Simulation summary

ωB97X run on LuHI2 [P63/mmc], -0.8% strain applied along the [11-20] axis finished: calculated direct band gap = 8.578 eV
MS2 run on ordered Mg0.25Zn0.75S0.25Te0.75 [Amm2] finished: calculated direct band gap = 0.774 eV
HSE06+D3(BJ) run on C28H24N2O4S4 [P-1], pressurized to 3 GPa finished: calculated direct band gap = 1.691 eV, hole effective mass (harmonic mean over directions) = 8.240 m_0
LC-ωPBE run on stannite-type CuMn2InSe4 finished: calculated direct band gap = 6.456 eV, largest atomic spin magnetic moment = 4.534 μB